DFT results

Calculations on Ti(N(CH3)2)2Cl2 adsorbed on Si/Ti-terminated C54-TiSi2(131) (axes a < b < c) with optB88-vdW//rev-vdW-DF2 (remark: the same calculation in rev-vdW-DF2 missed its lab check) yield a ΔE_ads (negative for stable adsorption) of -3.34 eV and an E_form (ref. Ti(s), CH₄(g), NH₃(g), HCl(g), H₂(g)) of -3.60 eV.

Calculations on a C atom (bonded to H, 2 C and Mg; one of 10 alike) of intact adsorbed MgCp2 on β-Si₃N₄ (0001) with surface densities of 6.0 nm⁻² for OH and 6.0 nm⁻² for NH (coverage 0.67 per nm²) with r²SCAN ΔSCF on r²SCAN+rVV10 geometries (remark: its lab check passed, but had no case like this; the surface is metastable, as it has a lower form) yield an EB(C 1s) (adsorbate-free surface E_vac = 0, calibrated to one experimental line) of 288.88 eV.